r2SCAN run on Sr2CrNbO6 [Fm-3m, cubic] finished: volume magnetization μ0M = 0.00 T
r2SCAN run on ScCoSn [Pnma, orthorhombic] finished: volume magnetization μ0M = 0.00 T, magnitude of the spin polarization at the Fermi level = 0.00 %, FM stabilisation energy against the most favourable competing order = -64 meV per magnetic atom
r2SCAN run on cubic perovskite BaNpO3 (remark: the magnetic order is undecided) finished: volume magnetization μ0M = 0.00 T
r²SCAN+U run on VO [Pmmn, orthorhombic] finished: volume magnetization μ0M = 0.00 T, FM stabilisation energy against the most favourable competing order = -329 meV per magnetic atom
OFR2 run on Mg4Cu [C2/m, monoclinic] finished: volume magnetization μ0M = 0.00 T, magnitude of the spin polarization at the Fermi level = 0.00 %
r2SCAN run on LaIr2O6 [P-31m] finished: volume magnetization μ0M = 0.00 T, FM stabilisation energy against the most favourable competing order = -7 meV per magnetic atom